Calculations on the post-reactive complex in the gas-phase reaction of Mo(OH)F5 with H2O to give Mo(OH)2F4 and HF (total electron spin 0) with ωB97X-D3(BJ) yield a molybdenum–fluorine distance for the bond that the reaction cleaves of 3.61 Å, a molybdenum-fluorine bond order from Mayer analysis for the bond that the reaction breaks of 0.02, a hydrogen–oxygen distance for the bond that the reaction cleaves of 1.56 Å, a hydrogen-oxygen bond order from Mayer analysis for the bond that the reaction breaks of 0.13, a Mo–O distance (bond formed in the reaction) of 1.95 Å and a molybdenum-oxygen bond order from Mayer analysis for the bond that the reaction forms of 0.89.